Relaxed structures from a DFT study of Ti on Si's site at the threading edge (a-type) dislocation in SiC (P63mc)

They can include metastable forms and reference structures, such as a clean host or a free molecule. Learned potentials proposed many of the starting structures, and made any amorphous part.

The defect in the dipole's cell (C240Si239Ti, charge -1, net moment 1 μB), relaxed in r2SCAN:
480
Lattice="13.9724 -16.1839 0.0157 16.7774 16.1839 -0.0009 0 0 10.0766" pbc="T T T"
Si 19.755 -5.731 0.013
Si 3.01 -3.273 0.006
Si 8.907 -3.333 0.009
Si 11.858 -3.2 0.008
Si 21.313 -2.89 0.011
Si 9.955 -0.525 0.006
Si 26.495 -0.407 0.016
Si 23.341 -0.296 0.04
Si 4.049 2.111 0.009
Si 7.653 2.099 0.022
Si 22.56 2.524 0.009
Si 21.185 5.184 0.009
Si 16.811 13.043 0
Si 4.809 -0.773 0.076
Si 7.116 -0.804 0.111
Si 19.156 -0.254 0.068
C 19.743 2.556 1.845
C 14.843 -13.966 1.9
C 10.424 -11.255 1.891
C 13.494 -11.276 1.898
C 16.629 -11.309 1.908
C 8.995 -8.601 1.885
C 12.037 -8.608 1.894
C 15.117 -8.588 1.901
C 18.236 -8.559 1.907
C 21.333 -8.532 1.909
C 7.484 -6.014 1.877
C 10.504 -5.967 1.888
C 13.531 -5.906 1.896
C 16.619 -5.842 1.901
C 19.763 -5.712 1.913
C 22.891 -5.731 1.908
C 5.959 -3.475 1.85
C 8.91 -3.368 1.885
C 3.024 -3.267 1.888
C 11.854 -3.227 1.896
C 14.889 -3.166 1.898
C 18.018 -3.054 1.904
C 24.615 -3.076 1.906
C 21.369 -2.865 1.907
C 7.3 -0.765 1.935
C 4.679 -0.683 1.926
C 1.837 -0.494 1.875
C 10.035 -0.547 1.886
C 12.97 -0.458 1.889
C 15.966 -0.388 1.888
C 26.537 -0.417 1.904
C 29.592 -0.447 1.899
C 23.47 -0.317 1.918
C 18.88 -0.129 1.895
C 4.105 2.099 1.896
C 7.506 2.058 1.903
C 10.779 2.215 1.892
C 28.512 2.248 1.894
C 13.881 2.299 1.879
C 25.492 2.303 1.884
C 16.842 2.405 1.854
C 22.581 2.467 1.875
C 5.821 4.819 1.893
C 8.978 4.89 1.9
C 12.103 4.977 1.889
C 15.157 5.039 1.878
C 24.186 5.017 1.881
C 18.159 5.102 1.872
C 21.182 5.126 1.879
C 22.723 7.643 1.878
C 10.467 7.681 1.892
C 13.563 7.7 1.886
C 16.612 7.716 1.881
C 19.652 7.688 1.879
C 21.201 10.213 1.875
C 18.179 10.328 1.883
C 12.055 10.389 1.888
C 15.139 10.376 1.885
C 16.819 13.03 1.887
C 13.764 13.06 1.888
Si 13.207 -14.862 2.528
Si 11.916 -12.164 2.526
Si 15.017 -12.183 2.524
Si 10.497 -9.496 2.525
Si 13.565 -9.494 2.526
Si 16.672 -9.488 2.526
Si 19.791 -9.501 2.525
Si 9 -6.866 2.524
Si 5.948 -6.826 2.522
Si 12.032 -6.839 2.525
Si 15.098 -6.782 2.527
Si 18.218 -6.7 2.529
Si 21.325 -6.662 2.531
Si 4.451 -4.254 2.515
Si 7.457 -4.298 2.516
Si 10.425 -4.215 2.522
Si 13.417 -4.117 2.525
Si 16.515 -4.028 2.53
Si 26.133 -4.005 2.534
Si 22.95 -3.885 2.539
Si 19.721 -3.816 2.542
Si 5.98 -1.775 2.511
Si 8.732 -1.623 2.521
Si 3.192 -1.505 2.533
Si 11.576 -1.439 2.521
Si 14.563 -1.373 2.523
Si 17.636 -1.266 2.545
Si 24.906 -1.302 2.541
Si 28.001 -1.348 2.532
Si 5.711 0.977 2.471
Si 9.292 1.177 2.504
Si 2.369 1.256 2.505
Si 12.446 1.318 2.512
Si 15.477 1.387 2.512
Si 23.931 1.445 2.531
Si 26.919 1.353 2.53
Si 18.381 1.561 2.503
Si 4.21 3.917 2.5
Si 7.423 3.898 2.499
Si 10.596 4.02 2.509
Si 13.685 4.088 2.511
Si 25.642 4.067 2.523
Si 16.698 4.158 2.509
Si 22.645 4.196 2.529
Si 19.684 4.263 2.518
Si 8.929 6.73 2.515
Si 12.034 6.781 2.515
Si 15.101 6.808 2.515
Si 18.13 6.834 2.518
Si 21.181 6.836 2.524
Si 24.228 6.75 2.523
Si 19.666 9.409 2.521
Si 10.474 9.508 2.517
Si 13.585 9.485 2.517
Si 16.64 9.468 2.519
Si 15.256 12.147 2.518
Si 18.269 12.077 2.521
Si 17.063 14.804 2.516
Si 21.748 -1.02 2.619
Si 21.111 1.591 2.589
C 5.962 -1.862 4.328
C 13.252 -14.866 4.427
C 11.937 -12.173 4.422
C 15.034 -12.187 4.424
C 10.505 -9.507 4.417
C 13.573 -9.501 4.422
C 16.677 -9.492 4.429
C 19.793 -9.517 4.435
C 9.003 -6.878 4.407
C 12.031 -6.852 4.417
C 5.946 -6.832 4.403
C 15.094 -6.79 4.427
C 18.219 -6.712 4.436
C 21.327 -6.68 4.438
C 4.445 -4.279 4.388
C 7.459 -4.328 4.392
C 10.422 -4.242 4.406
C 13.397 -4.132 4.42
C 16.5 -4.035 4.434
C 26.157 -4.01 4.435
C 22.973 -3.931 4.449
C 19.731 -3.827 4.448
C 8.763 -1.7 4.401
C 3.235 -1.525 4.408
C 11.542 -1.465 4.416
C 14.535 -1.389 4.418
C 28.042 -1.357 4.427
C 17.634 -1.267 4.406
C 24.925 -1.306 4.431
C 5.65 1.057 4.415
C 9.265 1.175 4.421
C 2.404 1.26 4.416
C 12.392 1.307 4.416
C 26.959 1.344 4.423
C 15.422 1.369 4.408
C 23.95 1.417 4.415
C 18.329 1.588 4.379
C 21.066 1.612 4.403
C 4.213 3.926 4.411
C 7.413 3.87 4.414
C 10.581 4.007 4.413
C 13.663 4.073 4.411
C 25.655 4.053 4.418
C 16.675 4.154 4.406
C 22.652 4.19 4.406
C 19.66 4.305 4.394
C 8.923 6.713 4.418
C 24.232 6.747 4.409
C 12.03 6.768 4.415
C 15.094 6.803 4.409
C 18.118 6.843 4.401
C 21.18 6.84 4.401
C 19.664 9.404 4.399
C 10.482 9.488 4.421
C 13.593 9.479 4.414
C 16.645 9.468 4.406
C 15.28 12.14 4.411
C 18.286 12.069 4.401
C 17.11 14.79 4.412
C 21.71 -1.157 4.462
Ti 19.43 -0.164 4.843
Si 14.87 -13.972 5.047
Si 10.432 -11.268 5.046
Si 13.506 -11.284 5.044
Si 16.634 -11.313 5.04
Si 8.995 -8.612 5.044
Si 12.039 -8.618 5.045
Si 15.118 -8.592 5.044
Si 18.237 -8.567 5.045
Si 21.334 -8.543 5.047
Si 7.481 -6.032 5.043
Si 10.499 -5.984 5.044
Si 13.523 -5.913 5.044
Si 16.615 -5.842 5.048
Si 19.762 -5.722 5.046
Si 5.956 -3.521 5.046
Si 8.902 -3.424 5.048
Si 3.048 -3.281 5.035
Si 11.83 -3.242 5.042
Si 14.864 -3.166 5.041
Si 4.795 -0.699 5.001
Si 12.929 -0.473 5.043
Si 15.988 -0.403 5.026
Si 26.568 -0.425 5.048
Si 23.416 -0.336 5.03
Si 7.503 2.017 5.038
Si 4.104 2.113 5.022
Si 10.76 2.206 5.036
Si 28.538 2.236 5.048
Si 13.858 2.276 5.036
Si 16.828 2.378 5.036
Si 22.548 2.427 5.033
Si 19.704 2.575 5.022
Si 5.82 4.808 5.03
Si 8.972 4.867 5.026
Si 12.096 4.961 5.031
Si 15.148 5.025 5.034
Si 24.185 5.004 5.043
Si 18.141 5.105 5.036
Si 21.176 5.115 5.033
Si 22.719 7.633 5.041
Si 10.471 7.664 5.032
Si 13.564 7.692 5.035
Si 16.61 7.713 5.036
Si 19.649 7.68 5.037
Si 21.199 10.198 5.04
Si 18.187 10.322 5.036
Si 12.066 10.384 5.037
Si 15.15 10.372 5.036
Si 16.849 13.022 5.036
Si 13.794 13.058 5.036
Si 22.906 -5.754 5.051
Si 24.636 -3.075 5.054
Si 18.004 -3.021 5.051
Si 21.416 -2.917 5.057
Si 7.277 -1.026 5.098
Si 9.974 -0.564 5.062
Si 1.911 -0.503 5.056
Si 29.645 -0.454 5.054
Si 25.496 2.28 5.05
C 14.861 -13.967 6.942
C 10.434 -11.251 6.932
C 13.501 -11.272 6.935
C 16.626 -11.307 6.936
C 9.004 -8.583 6.924
C 12.039 -8.599 6.932
C 15.116 -8.586 6.938
C 18.235 -8.574 6.945
C 21.334 -8.545 6.946
C 7.487 -6 6.917
C 10.497 -5.949 6.926
C 13.524 -5.898 6.935
C 16.617 -5.847 6.944
C 19.755 -5.738 6.948
C 5.956 -3.499 6.907
C 8.875 -3.351 6.915
C 3.042 -3.279 6.905
C 11.821 -3.22 6.927
C 14.868 -3.165 6.934
C 5.135 -0.783 6.875
C 6.777 -0.808 6.888
C 2.034 -0.508 6.939
C 9.814 -0.549 6.939
C 12.884 -0.467 6.93
C 29.674 -0.452 6.942
C 15.932 -0.417 6.917
C 26.591 -0.422 6.938
C 18.971 -0.33 6.872
C 23.535 -0.34 6.916
C 4.106 2.115 6.925
C 7.588 2.09 6.935
C 10.8 2.228 6.932
C 28.535 2.245 6.937
C 13.882 2.291 6.926
C 25.51 2.297 6.935
C 16.873 2.357 6.922
C 22.622 2.541 6.899
C 19.74 2.587 6.9
C 5.831 4.799 6.931
C 8.996 4.902 6.922
C 12.112 4.984 6.924
C 15.166 5.032 6.921
C 18.157 5.12 6.915
C 24.203 5.05 6.922
C 21.181 5.173 6.903
C 10.471 7.684 6.929
C 13.568 7.705 6.925
C 16.613 7.728 6.919
C 19.647 7.71 6.913
C 22.725 7.669 6.917
C 21.198 10.223 6.913
C 18.183 10.338 6.916
C 12.055 10.398 6.931
C 15.146 10.386 6.924
C 16.847 13.033 6.92
C 13.778 13.066 6.925
C 22.883 -5.735 6.953
C 18.009 -3.068 6.95
C 24.599 -3.065 6.952
C 21.32 -2.884 6.966
Si 4.582 -2.492 7.546
Si 17.346 0.574 7.525
Si 20.111 0.893 7.544
Si 13.35 -13.051 7.568
Si 16.519 -13.11 7.569
Si 11.985 -10.372 7.565
Si 15.08 -10.389 7.565
Si 18.228 -10.427 7.566
Si 8.958 -10.319 7.566
Si 7.488 -7.715 7.564
Si 10.52 -7.706 7.565
Si 13.567 -7.689 7.564
Si 16.662 -7.666 7.566
Si 19.778 -7.603 7.567
Si 22.878 -7.583 7.57
Si 5.958 -5.183 7.563
Si 8.965 -5.097 7.568
Si 11.971 -5.004 7.563
Si 15.027 -4.961 7.563
Si 18.137 -4.878 7.565
Si 24.488 -4.862 7.57
Si 21.314 -4.766 7.574
Si 7.346 -2.547 7.569
Si 10.253 -2.331 7.564
Si 13.267 -2.256 7.56
Si 16.343 -2.194 7.559
Si 26.25 -2.193 7.569
Si 19.521 -2.057 7.561
Si 23.068 -2.081 7.575
Si 3.757 0.341 7.566
Si 8.096 0.337 7.585
Si 0.556 0.445 7.56
Si 11.247 0.451 7.566
Si 14.32 0.509 7.555
Si 25.142 0.53 7.566
Si 28.199 0.476 7.57
Si 22.322 0.848 7.56
Si 5.841 2.929 7.568
Si 9.131 3.093 7.556
Si 12.288 3.19 7.555
Si 15.331 3.249 7.554
Si 27.063 3.167 7.567
Si 24.117 3.317 7.562
Si 18.253 3.384 7.557
Si 21.19 3.476 7.554
Si 7.39 5.778 7.552
Si 10.524 5.863 7.552
Si 13.618 5.916 7.554
Si 16.643 5.973 7.556
Si 19.658 5.991 7.558
Si 22.712 5.953 7.563
Si 21.189 8.509 7.559
Si 12.022 8.599 7.554
Si 15.098 8.614 7.556
Si 18.143 8.593 7.556
Si 19.729 11.159 7.556
Si 13.633 11.287 7.555
Si 16.704 11.263 7.555
Si 18.423 13.902 7.555
Si 15.378 13.959 7.554
C 8.948 -10.313 9.448
C 7.492 -7.698 9.443
C 5.962 -5.152 9.435
C 8.981 -5.079 9.45
C 4.524 -2.478 9.429
C 7.402 -2.505 9.435
C 3.568 0.369 9.435
C 8.289 0.376 9.441
C 11.35 0.475 9.448
C 14.398 0.53 9.448
C 17.457 0.606 9.431
C 22.038 0.848 9.448
C 20.412 0.885 9.441
C 15.366 3.274 9.437
C 24.089 3.32 9.437
C 18.297 3.391 9.423
C 21.202 3.523 9.419
C 13.629 5.93 9.448
C 16.656 5.981 9.441
C 19.664 6.01 9.437
C 22.718 5.973 9.439
C 21.195 8.523 9.441
C 15.096 8.622 9.448
C 18.14 8.602 9.444
C 19.715 11.166 9.446
C 16.688 11.273 9.449
C 18.374 13.914 9.446
C 15.333 13.967 9.449
C 14.433 -15.726 9.46
C 16.49 -13.1 9.472
C 13.316 -13.04 9.463
C 11.973 -10.362 9.458
C 15.07 -10.382 9.467
C 18.228 -10.429 9.473
C 10.521 -7.697 9.453
C 13.568 -7.68 9.462
C 16.665 -7.662 9.468
C 19.776 -7.596 9.475
C 22.877 -7.577 9.475
C 11.985 -4.989 9.458
C 15.043 -4.95 9.463
C 18.149 -4.872 9.469
C 24.476 -4.856 9.471
C 21.313 -4.766 9.482
C 10.301 -2.306 9.453
C 13.313 -2.24 9.458
C 16.388 -2.183 9.463
C 26.208 -2.187 9.469
C 19.577 -2.057 9.491
C 23.024 -2.083 9.479
C 25.027 0.546 9.465
C 28.123 0.486 9.463
C 5.843 2.888 9.466
C 9.161 3.11 9.464
C 12.323 3.21 9.452
C 27.031 3.182 9.454
C 7.39 5.779 9.46
C 10.533 5.875 9.457
C 12.02 8.607 9.453
C 13.617 11.295 9.451
Si 14.812 -13.962 10.086
Si 13.48 -11.265 10.085
Si 16.611 -11.301 10.087
Si 10.414 -11.242 10.083
Si 8.995 -8.577 10.083
Si 12.034 -8.591 10.083
Si 15.113 -8.578 10.084
Si 18.235 -8.566 10.085
Si 21.334 -8.534 10.087
Si 7.486 -5.979 10.082
Si 10.505 -5.941 10.083
Si 13.535 -5.885 10.082
Si 16.627 -5.832 10.083
Si 22.879 -5.726 10.086
Si 5.956 -3.436 10.065
Si 14.905 -3.143 10.083
Si 18.041 -3.045 10.086
Si 24.57 -3.049 10.088
Si 1.904 -0.497 10.069
Si 12.973 -0.446 10.08
Si 16.034 -0.384 10.079
Si 29.592 -0.442 10.089
Si 10.857 2.241 10.077
Si 13.943 2.306 10.07
Si 25.456 2.309 10.082
Si 28.484 2.253 10.085
Si 16.937 2.372 10.057
Si 19.816 2.562 10.068
Si 5.831 4.799 10.07
Si 9.012 4.916 10.076
Si 12.133 4.997 10.073
Si 15.188 5.042 10.07
Si 24.181 5.045 10.082
Si 18.184 5.114 10.074
Si 10.476 7.694 10.072
Si 13.571 7.713 10.072
Si 16.619 7.727 10.075
Si 19.652 7.718 10.079
Si 22.727 7.677 10.08
Si 21.202 10.241 10.079
Si 18.173 10.34 10.077
Si 12.044 10.408 10.072
Si 15.135 10.392 10.074
Si 13.744 13.077 10.075

The defect in the dipole's cell (C240Si239Ti, charge -1, net moment 1 μB), relaxed in r2SCAN:
480
Lattice="13.9724 -16.1839 0.0157 16.7774 16.1839 -0.0009 0 0 10.0766" pbc="T T T"
Si 19.75 -5.751 0.014
Si 22.873 -5.734 0.014
Si 3.002 -3.273 0.005
Si 8.901 -3.328 0.009
Si 11.852 -3.197 0.008
Si 24.551 -3.04 0.02
Si 21.295 -2.921 0.034
Si 9.948 -0.523 0.006
Si 12.967 -0.447 0.006
Si 16.03 -0.393 0.013
Si 26.486 -0.399 0.022
Si 4.05 2.107 0.01
Si 7.655 2.098 0.022
Si 9.015 4.913 0.001
Si 16.801 13.045 0.001
Si 13.731 13.083 0
Si 4.801 -0.776 0.077
Si 7.107 -0.801 0.111
Si 19.175 -0.266 0.09
Si 23.323 -0.278 0.076
C 5.953 -3.475 1.849
C 19.74 2.586 1.833
C 22.644 2.558 1.842
C 14.846 -13.967 1.899
C 13.499 -11.274 1.897
C 16.63 -11.317 1.907
C 10.437 -11.24 1.888
C 9.006 -8.581 1.882
C 12.041 -8.6 1.892
C 15.117 -8.592 1.9
C 18.23 -8.577 1.906
C 21.332 -8.545 1.909
C 7.483 -6.006 1.876
C 10.504 -5.956 1.887
C 13.528 -5.904 1.895
C 16.612 -5.853 1.9
C 19.739 -5.756 1.913
C 22.884 -5.745 1.911
C 8.902 -3.359 1.885
C 3.015 -3.267 1.887
C 11.849 -3.222 1.896
C 14.88 -3.17 1.899
C 18.004 -3.072 1.905
C 24.581 -3.061 1.912
C 21.296 -2.983 1.905
C 7.285 -0.756 1.938
C 4.669 -0.687 1.926
C 1.83 -0.496 1.875
C 10.03 -0.543 1.886
C 12.971 -0.458 1.892
C 15.985 -0.403 1.898
C 26.524 -0.407 1.908
C 29.585 -0.444 1.9
C 23.434 -0.241 1.937
C 4.111 2.093 1.896
C 7.515 2.059 1.904
C 10.788 2.215 1.894
C 13.895 2.294 1.885
C 25.512 2.333 1.882
C 28.52 2.255 1.892
C 16.879 2.379 1.868
C 5.823 4.811 1.893
C 8.983 4.885 1.901
C 12.11 4.974 1.892
C 15.168 5.03 1.883
C 18.16 5.11 1.872
C 21.186 5.144 1.875
C 24.212 5.057 1.874
C 10.468 7.676 1.894
C 13.563 7.699 1.888
C 16.609 7.718 1.881
C 19.649 7.695 1.877
C 22.725 7.655 1.876
C 21.196 10.216 1.874
C 18.171 10.33 1.882
C 12.045 10.395 1.89
C 15.131 10.379 1.886
C 16.809 13.031 1.887
C 13.749 13.065 1.89
C 19.036 -0.199 1.955
Si 13.208 -14.861 2.527
Si 11.922 -12.159 2.524
Si 15.019 -12.186 2.523
Si 10.503 -9.485 2.523
Si 13.566 -9.494 2.525
Si 16.67 -9.499 2.526
Si 19.79 -9.512 2.525
Si 9.002 -6.852 2.523
Si 5.945 -6.817 2.521
Si 12.029 -6.834 2.524
Si 15.092 -6.789 2.525
Si 18.208 -6.725 2.527
Si 21.319 -6.677 2.529
Si 4.443 -4.251 2.515
Si 7.451 -4.293 2.516
Si 10.418 -4.207 2.522
Si 13.408 -4.119 2.525
Si 16.503 -4.041 2.525
Si 26.107 -3.99 2.535
Si 19.714 -3.87 2.53
Si 22.899 -3.879 2.538
Si 5.97 -1.777 2.511
Si 8.722 -1.614 2.522
Si 3.183 -1.507 2.533
Si 11.57 -1.436 2.521
Si 14.563 -1.379 2.518
Si 17.672 -1.273 2.517
Si 24.846 -1.269 2.539
Si 27.985 -1.342 2.532
Si 5.725 0.964 2.469
Si 9.297 1.182 2.505
Si 2.37 1.252 2.505
Si 12.453 1.318 2.514
Si 15.494 1.379 2.512
Si 26.922 1.362 2.525
Si 18.442 1.508 2.491
Si 23.943 1.473 2.513
Si 21.182 1.726 2.535
Si 4.213 3.91 2.5
Si 7.427 3.895 2.5
Si 10.601 4.019 2.511
Si 13.692 4.085 2.514
Si 16.714 4.146 2.509
Si 25.657 4.087 2.519
Si 22.677 4.249 2.519
Si 19.688 4.277 2.514
Si 8.93 6.725 2.515
Si 12.035 6.78 2.516
Si 15.102 6.807 2.516
Si 18.128 6.839 2.517
Si 21.181 6.849 2.52
Si 24.241 6.777 2.519
Si 19.66 9.415 2.52
Si 10.465 9.507 2.516
Si 13.577 9.49 2.517
Si 16.633 9.472 2.519
Si 18.259 12.078 2.521
Si 15.242 12.151 2.519
Si 17.053 14.805 2.516
Ti 21.349 -0.889 2.674
C 5.953 -1.864 4.328
C 21.155 1.72 4.327
C 13.258 -14.866 4.426
C 11.943 -12.168 4.42
C 15.036 -12.189 4.423
C 10.508 -9.497 4.415
C 13.572 -9.501 4.421
C 16.675 -9.5 4.428
C 19.792 -9.524 4.435
C 9.002 -6.865 4.406
C 5.942 -6.826 4.401
C 12.026 -6.848 4.416
C 15.086 -6.797 4.426
C 18.208 -6.726 4.435
C 21.321 -6.689 4.438
C 4.438 -4.279 4.387
C 7.452 -4.323 4.392
C 10.413 -4.234 4.406
C 13.386 -4.135 4.42
C 16.483 -4.051 4.431
C 26.146 -4.009 4.437
C 19.714 -3.848 4.446
C 8.748 -1.691 4.402
C 3.227 -1.528 4.407
C 11.527 -1.464 4.416
C 14.505 -1.404 4.416
C 28.043 -1.356 4.427
C 17.583 -1.309 4.41
C 24.94 -1.303 4.43
C 5.663 1.05 4.415
C 9.268 1.179 4.422
C 2.408 1.257 4.416
C 12.394 1.307 4.419
C 15.425 1.366 4.415
C 23.987 1.436 4.409
C 26.975 1.35 4.42
C 18.343 1.54 4.396
C 4.216 3.92 4.41
C 7.416 3.868 4.415
C 10.585 4.007 4.415
C 13.668 4.07 4.414
C 16.687 4.141 4.408
C 25.669 4.069 4.415
C 22.681 4.231 4.398
C 19.667 4.273 4.394
C 8.923 6.708 4.419
C 12.031 6.766 4.417
C 15.096 6.797 4.411
C 18.121 6.834 4.401
C 21.178 6.841 4.398
C 24.241 6.77 4.405
C 19.658 9.404 4.398
C 10.478 9.485 4.422
C 13.588 9.478 4.415
C 16.64 9.465 4.407
C 15.272 12.14 4.411
C 18.278 12.068 4.401
C 17.106 14.789 4.412
C 22.961 -3.939 4.453
C 21.824 -1.203 4.505
Si 14.873 -13.974 5.047
Si 10.442 -11.259 5.044
Si 13.509 -11.284 5.043
Si 16.635 -11.319 5.04
Si 9.002 -8.597 5.043
Si 12.04 -8.613 5.043
Si 15.116 -8.598 5.044
Si 18.233 -8.577 5.045
Si 21.331 -8.549 5.047
Si 7.478 -6.027 5.042
Si 10.496 -5.976 5.043
Si 13.518 -5.916 5.044
Si 16.606 -5.857 5.046
Si 22.9 -5.759 5.05
Si 19.753 -5.739 5.046
Si 5.949 -3.52 5.046
Si 8.892 -3.416 5.048
Si 3.04 -3.283 5.035
Si 11.821 -3.24 5.043
Si 14.851 -3.181 5.044
Si 17.992 -3.076 5.05
Si 4.784 -0.704 5.001
Si 12.905 -0.472 5.047
Si 15.902 -0.401 5.046
Si 26.574 -0.419 5.046
Si 23.463 -0.318 5.029
Si 18.814 -0.125 5.046
Si 7.505 2.018 5.039
Si 4.108 2.108 5.022
Si 10.76 2.209 5.038
Si 28.547 2.24 5.047
Si 13.854 2.279 5.042
Si 25.521 2.294 5.047
Si 16.826 2.38 5.049
Si 19.745 2.534 5.026
Si 22.616 2.474 5.023
Si 5.821 4.803 5.03
Si 8.973 4.866 5.027
Si 12.098 4.962 5.034
Si 15.153 5.021 5.037
Si 24.207 5.031 5.041
Si 18.155 5.096 5.037
Si 21.183 5.113 5.027
Si 22.719 7.638 5.038
Si 10.469 7.663 5.033
Si 13.564 7.691 5.036
Si 16.612 7.709 5.036
Si 19.649 7.681 5.036
Si 21.193 10.2 5.039
Si 18.181 10.322 5.035
Si 12.059 10.386 5.037
Si 15.145 10.372 5.037
Si 16.841 13.022 5.036
Si 13.785 13.06 5.036
Si 24.624 -3.071 5.053
Si 21.408 -2.936 5.068
Si 7.259 -1.011 5.095
Si 9.962 -0.56 5.064
Si 1.905 -0.505 5.056
Si 29.642 -0.453 5.053
C 14.865 -13.968 6.941
C 13.505 -11.271 6.933
C 16.628 -11.311 6.935
C 10.443 -11.242 6.929
C 9.008 -8.572 6.922
C 12.041 -8.594 6.93
C 15.116 -8.589 6.937
C 18.233 -8.582 6.944
C 21.333 -8.552 6.947
C 7.484 -5.995 6.916
C 10.495 -5.942 6.925
C 13.521 -5.898 6.934
C 16.611 -5.853 6.943
C 19.747 -5.752 6.947
C 5.95 -3.498 6.907
C 3.035 -3.279 6.904
C 8.868 -3.346 6.914
C 11.815 -3.217 6.927
C 14.86 -3.167 6.934
C 18 -3.077 6.947
C 5.127 -0.784 6.875
C 6.769 -0.807 6.889
C 2.03 -0.509 6.938
C 9.807 -0.547 6.941
C 12.874 -0.466 6.933
C 29.672 -0.45 6.942
C 15.917 -0.415 6.931
C 26.594 -0.416 6.938
C 18.952 -0.316 6.884
C 23.552 -0.328 6.921
C 4.108 2.112 6.925
C 7.59 2.089 6.936
C 10.802 2.229 6.934
C 28.542 2.249 6.936
C 13.884 2.291 6.932
C 25.524 2.308 6.932
C 16.875 2.357 6.931
C 19.75 2.574 6.894
C 22.638 2.554 6.89
C 5.832 4.793 6.931
C 8.998 4.899 6.923
C 12.115 4.983 6.927
C 15.169 5.029 6.924
C 18.162 5.116 6.914
C 24.213 5.065 6.917
C 21.184 5.176 6.896
C 10.47 7.681 6.93
C 13.567 7.704 6.927
C 16.613 7.726 6.92
C 19.646 7.711 6.911
C 22.724 7.674 6.914
C 21.194 10.225 6.912
C 18.178 10.338 6.915
C 12.048 10.399 6.932
C 15.141 10.386 6.924
C 16.84 13.034 6.92
C 13.77 13.068 6.926
C 22.877 -5.74 6.952
C 24.587 -3.06 6.954
C 21.3 -2.89 6.974
Si 4.574 -2.493 7.545
Si 20.124 0.89 7.549
Si 21.201 3.479 7.544
Si 16.52 -13.113 7.569
Si 13.354 -13.049 7.567
Si 11.991 -10.367 7.564
Si 15.082 -10.391 7.564
Si 18.229 -10.434 7.566
Si 8.968 -10.309 7.563
Si 7.489 -7.711 7.562
Si 10.523 -7.699 7.564
Si 13.568 -7.689 7.564
Si 16.662 -7.673 7.566
Si 19.775 -7.615 7.567
Si 22.876 -7.586 7.572
Si 5.954 -5.182 7.563
Si 8.961 -5.093 7.567
Si 11.968 -5.002 7.563
Si 15.024 -4.966 7.564
Si 18.134 -4.891 7.566
Si 24.479 -4.859 7.572
Si 21.306 -4.781 7.576
Si 7.338 -2.544 7.569
Si 10.246 -2.328 7.564
Si 13.259 -2.257 7.562
Si 16.334 -2.204 7.564
Si 26.241 -2.187 7.572
Si 19.517 -2.077 7.563
Si 23.06 -2.071 7.585
Si 3.751 0.339 7.566
Si 8.089 0.337 7.586
Si 0.553 0.445 7.56
Si 11.238 0.452 7.569
Si 14.303 0.51 7.568
Si 25.152 0.541 7.574
Si 28.199 0.48 7.571
Si 17.312 0.59 7.572
Si 22.339 0.857 7.552
Si 5.841 2.925 7.569
Si 9.132 3.092 7.557
Si 12.288 3.192 7.56
Si 27.073 3.176 7.567
Si 15.331 3.253 7.565
Si 24.135 3.331 7.556
Si 18.263 3.384 7.555
Si 7.391 5.773 7.553
Si 10.525 5.862 7.554
Si 13.62 5.917 7.557
Si 16.647 5.973 7.557
Si 19.662 5.993 7.556
Si 22.717 5.958 7.558
Si 21.188 8.511 7.558
Si 12.019 8.6 7.556
Si 15.096 8.615 7.556
Si 18.141 8.594 7.556
Si 19.723 11.159 7.556
Si 13.626 11.29 7.556
Si 16.697 11.265 7.555
Si 18.416 13.902 7.555
Si 15.37 13.961 7.555
C 8.96 -10.299 9.444
C 7.493 -7.692 9.441
C 5.959 -5.15 9.434
C 8.979 -5.074 9.449
C 4.517 -2.479 9.428
C 7.396 -2.502 9.435
C 3.563 0.367 9.434
C 8.285 0.375 9.442
C 20.412 0.886 9.438
C 22.041 0.87 9.44
C 15.373 3.271 9.447
C 24.108 3.341 9.423
C 18.299 3.391 9.419
C 21.205 3.532 9.409
C 16.658 5.98 9.442
C 19.665 6.014 9.434
C 22.723 5.98 9.435
C 21.193 8.526 9.439
C 15.094 8.622 9.449
C 18.137 8.603 9.443
C 19.71 11.167 9.445
C 16.682 11.275 9.449
C 18.367 13.913 9.446
C 14.43 -15.725 9.46
C 16.493 -13.104 9.472
C 13.321 -13.037 9.462
C 11.981 -10.355 9.456
C 15.074 -10.383 9.466
C 18.229 -10.438 9.473
C 10.527 -7.688 9.451
C 13.571 -7.678 9.461
C 16.666 -7.668 9.467
C 19.773 -7.611 9.473
C 22.876 -7.586 9.476
C 11.984 -4.984 9.458
C 15.041 -4.952 9.462
C 18.145 -4.881 9.469
C 24.466 -4.854 9.474
C 21.304 -4.791 9.473
C 10.296 -2.303 9.453
C 13.308 -2.239 9.459
C 16.381 -2.187 9.465
C 26.195 -2.181 9.472
C 19.563 -2.063 9.484
C 23.003 -2.076 9.494
C 11.347 0.474 9.45
C 14.396 0.528 9.456
C 28.121 0.492 9.463
C 17.458 0.599 9.457
C 25.028 0.561 9.467
C 5.846 2.883 9.466
C 9.164 3.107 9.465
C 12.328 3.208 9.457
C 27.042 3.193 9.451
C 7.392 5.771 9.46
C 10.536 5.871 9.459
C 13.633 5.929 9.451
C 12.017 8.608 9.455
C 13.609 11.297 9.452
C 15.324 13.969 9.45
Si 14.813 -13.963 10.086
Si 13.485 -11.264 10.084
Si 16.613 -11.306 10.086
Si 10.423 -11.233 10.081
Si 9.001 -8.566 10.081
Si 12.037 -8.586 10.082
Si 15.114 -8.581 10.083
Si 18.234 -8.577 10.085
Si 21.334 -8.543 10.088
Si 7.484 -5.974 10.081
Si 10.504 -5.935 10.082
Si 13.533 -5.885 10.082
Si 16.624 -5.84 10.083
Si 5.95 -3.435 10.064
Si 14.898 -3.148 10.083
Si 18.035 -3.055 10.086
Si 1.898 -0.498 10.069
Si 29.585 -0.439 10.09
Si 10.859 2.242 10.079
Si 13.945 2.305 10.077
Si 25.466 2.323 10.082
Si 28.489 2.257 10.084
Si 16.946 2.372 10.07
Si 22.582 2.55 10.067
Si 19.822 2.568 10.06
Si 5.833 4.793 10.07
Si 12.136 4.996 10.076
Si 15.192 5.042 10.074
Si 18.188 5.117 10.073
Si 24.194 5.062 10.076
Si 21.19 5.192 10.082
Si 10.475 7.691 10.074
Si 13.57 7.715 10.074
Si 16.617 7.729 10.075
Si 19.651 7.723 10.078
Si 22.728 7.683 10.078
Si 21.198 10.244 10.078
Si 18.167 10.343 10.077
Si 12.035 10.413 10.074
Si 15.127 10.395 10.075
